gaseous GaFI, name: fluoroiodogallium by PBE0-D3(BJ)//ωB97X-D3(BJ) (remark: not checked against measurements; probably a little low, as the bonds to iodine come out too short) => vertical electron affinity 2.37 eV, anion vertical detachment energy 3.31 eV